CdIn2O4 in Imma by r2SCAN meta-GGA → clamped-ion permittivity ε∞ computed with the r2SCAN functional 4.74
β-Na2S2 by r2SCAN meta-GGA → clamped-ion permittivity ε∞ computed with the r2SCAN functional 3.66
SrCu2SiS4 in I-42m by r2SCAN meta-GGA → clamped-ion permittivity ε∞ computed with the r2SCAN functional 6.40
LaH2I in P-3m1 by r2SCAN meta-GGA → clamped-ion permittivity ε∞ computed with the r2SCAN functional 5.21
half-Heusler LiMgP in F-43m by r2SCAN meta-GGA → clamped-ion permittivity ε∞ computed with the r2SCAN functional 6.18
Sc2Cl3 in C2/m by r2SCAN meta-GGA → clamped-ion permittivity ε∞ computed with the r2SCAN functional 7.07
NaLiSi3O7 in C2221 by r2SCAN meta-GGA → clamped-ion permittivity ε∞ computed with the r2SCAN functional 2.34
Lu2YN2I3 in C2/m by r2SCAN meta-GGA → clamped-ion permittivity ε∞ computed with the r2SCAN functional 5.56